CsK₂Br₃ (P3̄m1, no. 164), neutral cesium vacancy defect, 24 atoms/cell | MVS | calculated widest gap in the density of states around E_F: 5.746 eV | calculated energy of the lowest unoccupied state relative to the highest occupied state: 0.000 eV
LaAsS (Pnma, no. 62) | r²SCAN | lattice parameter a: 17.81 Å | lattice parameter b: 3.976 Å | unit-cell parameter c: 4.079 Å
Co₃Ni (R3̄m, no. 166), (112̄0) surface plane, 7.3 Å slab | HSE03 | density of electronic states g(E) within roughly 0.2 eV on either side of the Fermi level: 0.263 states/eV per atom | spin polarisation near the Fermi level: 12.25 % | max. atomic spin moment m_s: 2.198 Bohr magnetons
Cu₃Al (P3m1, no. 156), (112̄0) surface plane, 4.0 Å slab | rev-vdW-DF2 | work function φ: 4.79 eV
Sc₆Sn₂O (P3̄m1, no. 164) | GGA-PBEsol | lowest zone-center optical phonon frequency (negative if imaginary): 107.6 1/cm
Fe₅Ga (C2/m, no. 12), (110) surface plane, 10.4 Å slab | r²SCAN | density of electronic states g(E) within roughly 0.2 eV on either side of the Fermi level: 0.504 states/eV per atom | spin polarisation near the Fermi level: -35.48 % | max. atomic spin moment m_s: 3.023 Bohr magnetons
Pt₅NiCu₄ (P4/mmm, no. 123), (110) surface plane, 3.8 Å slab | HSE06 (remark: doubtful: it includes the strain energy of another functional's geometry) | surface formation energy: 1.90 J/m^2
Hf2Cu3Ga (Fmmm), Ag substituting for Cu (site 1 of 2), 8.33% Ag | r²SCAN | lattice parameter a: 6.014 Å | lattice parameter b: 8.499 Å | unit-cell parameter c: 14.76 Å | average bond length at the dopant site (3 nearest neighbors): 2.534 Å | relative change in mean atomic volume: 1.474 %
Ru4Rh3 (P63/m), (0001) surface, 8.5 Å film | LDA (remark: doubtful: it includes the strain energy of another functional's geometry) | surface formation energy: 3.11 J/m^2
SnSi₁₁ (C222, no. 21), neutral fluorine in an interstitial position, 24-site supercell, μ_Sn at the Sn-rich limit | r²SCAN | E_f: -1.65 eV
Sc4Ir2Rh (R-3m), (0001) surface, 7.3 Å film | r²SCAN | surface formation energy: 1.19 J/m^2
Pt₃PdS₈ (R3̄m, no. 166) | PET-MAD-S 1.6+D3(BJ) (machine-learned potential) | elastic stiffness constant C44: 13.42 GPa | ν_H: 0.300
Mn₄Rh₄Co₃IrSi₄ (P4̄3m, no. 215) | HSE06 (remark: doubtful: it includes the strain energy of another functional's geometry) | excess enthalpy over a mechanical mixture of F4̄3m MnRhCoSi and F4̄3m MnRhIrSi: -14.41 meV per atom
Pb₆S₅Te (C2/m, no. 12) | MACE-MPA-0 (machine-learned potential) | lowest zone-center optical phonon frequency (negative if imaginary): -45.26 1/cm
Pt₄S₄Se₃Te (P3m1, no. 156), neutral hydrogen in an interstitial position, 36 atoms/cell | r2SCAN+rVV10 | density of electronic states g(E) within roughly 0.4 eV on either side of the Fermi level: 0.229 states/eV per atom
SrPtIn₄ (P2₁/m, no. 11), neutral platinum vacancy defect, 24 atoms/cell | GGA-PBEsol | density of electronic states g(E) within roughly 0.4 eV on either side of the Fermi level: 0.412 states/eV per atom
AtBr₂Cl (Cmc2₁, no. 36) | rVV10 | compression modulus: 18 GPa
LiCuIn₄AsPS₄ (Pmn2₁, no. 31) | PET-OMat-S (machine-learned potential) | formation energy from the elements: -0.54 eV/atom
orthorhombic perovskite lanthanum gallate, carbon-on-oxygen substitution (site 1 of 2), site fraction 1/24 | HSE06 (remark: doubtful: two programs disagree under PBEsol) | max. atomic spin moment m_s: 1.089 Bohr magnetons
Sr₃Cd₂P₄ (C2/m, no. 12), (010) surface plane, 4.3 Å slab | HSE06 | ionization energy: 3.27 eV
anatase titanium dioxide (I4₁/amd, no. 141) | DD-RSH-CAM | calculated widest gap in the density of states around E_F: 4.646 eV | calculated energy of the lowest unoccupied state relative to the highest occupied state: 4.646 eV; vs observed: band gap 3.2 eV (anatase, bulk)
RuAl₂ (I4/mmm, no. 139), antimony-on-aluminum substitution, site fraction 1/32 | HSE06 (remark: doubtful: it includes the strain energy of another functional's geometry) | substitution energy E_sub: 2.90 eV
AgNiTe₂ (R3̄m, no. 166), neutral tellurium vacancy defect, 28 atoms/cell | r²SCAN | density of electronic states g(E) within roughly 0.4 eV on either side of the Fermi level: 0.516 states/eV per atom
ordered InP₀.₇₅As₀.₂₅ (Pm, no. 6), silicon-on-indium substitution (site 1 of 8), site fraction 1/16 | HISS (remark: doubtful) | calculated widest gap in the density of states around E_F: 1.093 eV | total magnetization of the cell: 0.250 Bohr magnetons | max. atomic spin moment m_s: 0.034 Bohr magnetons